Calculations on Zn2Ga3 in C2/m with DFT-r2SCAN yield a 400–700 nm absorption cross section per volume of a sphere in water in the small-particle limit of 3.4 μm²/μm³ and a 700–1350 nm absorption cross section per volume of a sphere in water in the small-particle limit of 0.84 μm²/μm³. With r²SCAN+rVV10, we obtain for monoclinic Ba₃InN in C2/m a max. atomic-sphere spin moment ms of 0.54 μ_B. Calculations on monoclinic Cu₂AuZn₂ in C2/m with DFT-r2SCAN yield a Cu 3d partial density of states at the Fermi level per eV per Cu atom of 0.069, an Au 5d partial density of states at the Fermi level per eV per Au atom of 0.051 and a Zn 3d partial density of states at the Fermi level per eV per Zn atom of 0.006. With r²SCAN+rVV10, we obtain for YHCl2 in P63/mmc an EFG Vzz (Y) of 6.19 ×10²¹ V/m², an EFG asymmetry parameter η at the Y site of 0.00, an EFG Vzz (H) of -0.56 ×10²¹ V/m², an EFG asymmetry parameter η at the H site of 0.00, a magnitude of CQ(H) of 0.039 MHz and a maximum hydrogen nuclear quadrupole resonance (NQR) frequency of 0.029 MHz. Calculations on monoclinic K₂LiMnO₄ in C2/m with r²SCAN+U yield a mean atomic volume of 14.7 Å³/atom. With DFT-r2SCAN, we obtain for double perovskite Sr₂TbRuO₆ an average electron effective mass of 1.00 mₑ. Calculations on NiRh4CuGa2 in P4/mmm with DFT-r2SCAN yield a Ni 3d partial density of states at the Fermi level per eV per Ni atom of 0.41, a Rh 4d partial density of states at the Fermi level per eV per Rh atom of 0.63, a Cu 3d partial density of states at the Fermi level per eV per Cu atom of 0.38, a Ga 4s partial density of states at the Fermi level per eV per Ga atom of 0.030 and a Ga 4p partial density of states at the Fermi level per eV per Ga atom of 0.10. Calculations on monoclinic TiP₃O₉ in Cc with r²SCAN+U yield a total magnetic moment per atom of 0.08 μB per atom. Calculations on SrCaZn in P4/nmm with DFT-r2SCAN yield a spectral width of the hyperbolic regime of 0.00 eV and an average imaginary part of the interband relative permittivity (800–2500 nm) of 25. With r²SCAN+rVV10, we obtain for triclinic PdAuBr₄ in P1̄ an average QTAIM atomic volume of Pd of 18.6 Å3, an average QTAIM atomic volume of Au of 24.6 Å3 and an average QTAIM atomic volume of Br of 30.5 Å3. Calculations on rhombohedral Na₄PaU₃S₈ in R3̄m with DFT-r2SCAN yield an average QTAIM atomic volume of Na of 9.3 Å3, an average QTAIM atomic volume of Pa of 20.9 Å3, an average QTAIM atomic volume of U of 21.4 Å3 and an average QTAIM atomic volume of S of 31.5 Å3. Calculations on monoclinic C₁₀H₁₄Cl₃NO₅ in P2₁ with r²SCAN+rVV10 yield a VB1–VB2 splitting of 0.00 eV.